Computed values

When SrCu2SiS4 (P3121) is calculated with r2SCAN, the ion-clamped dielectric constant (r²SCAN) is 6.14.
When normal spinel Mg2O4Sn is calculated with r2SCAN, the ion-clamped dielectric constant (r²SCAN) is 3.51.